Computed values

a single Mo adatom on Ru(0001) with a quarter monolayer of N / r²SCAN+rVV10 (remark: this method missed its lab check on metal adatoms; the slab's magnetism may be an artefact; the added element's arrangement is assumed) / E_ads (vs. isolated atom, negative = bound) -4.452 eV
a single W adatom on W(110) under 3% of biaxial compression / RPBE (remark: the same calculation in r2SCAN+rVV10 missed its lab check on metal adatoms) / E_ads (vs. isolated atom, negative = bound) -6.309 eV
individual H atom on the (110) surface of Cu / RPBE (remark: not checked against measurements) / E_ads (vs. isolated atom, negative = bound) -2.284 eV
a single Ag adatom on Si(100)-(2×1), with one Cl on each dimer atom / rev-vdW-DF2 (remark: the same calculation in r2SCAN+rVV10 missed its lab check on metal adatoms) / E_ads (vs. isolated atom, negative = bound) -1.167 eV
W monomer on Mo(110) with a quarter of the first-layer atoms replaced by Ni / RPBE (remark: the same calculation in r2SCAN+rVV10 missed its lab check on metal adatoms; the added element's arrangement is assumed) / E_ads (vs. isolated atom, negative = bound) -6.211 eV
a single Al adatom on Al(111) with Si in a quarter of its top layer / RPBE (remark: the same calculation in r2SCAN+rVV10 missed its lab check on metal adatoms; the added element's arrangement is assumed) / E_ads (vs. isolated atom, negative = bound) -2.683 eV
lone Ru adatom on Ta(110) with Ru substituting for one in four surface-layer atoms / RPBE (remark: the same calculation in r2SCAN+rVV10 missed its lab check on metal adatoms; the added element's arrangement is assumed) / E_ads (vs. isolated atom, negative = bound) -5.875 eV
single Ir adatom on Ir(111) with 25% of the surface-layer atoms replaced by Co / RPBE (remark: the same calculation in r2SCAN+rVV10 missed its lab check on metal adatoms; the added element's arrangement is assumed) / E_ads (vs. isolated atom, negative = bound) -4.974 eV